First-principles data

[optB88-vdW] tetragonal Al2YLa (P4/mmm): electronic density of states near the Fermi level (within about 0.4 eV) = 0.502 states/eV per atom
[rMS-RPBEl] hexagonal Au3Pd3Mg (P63/m), substitutional silver on the palladium site (Ag_Pd), 1 in 12: electronic density of states near the Fermi level (within about 0.4 eV) = 0.350 states/eV per atom
[rVV10] rhombohedral Pd5Pt3 (R-3m), neutral vacancy on the platinum sublattice (V_Pt), 32-atom cell: electronic density of states near the Fermi level (within about 0.4 eV) = 1.633 states/eV per atom
[r2SCAN-L] triclinic Pd3Zr2Te10 (P-1), neutral vacancy on the tellurium sublattice (V_Te) (site 1 of 5), 30-atom cell (remark: doubtful: the average over energy may be far from the value at the Fermi level itself, and can even change the other way): electronic density of states near the Fermi level (within about 0.4 eV) = 0.476 states/eV per atom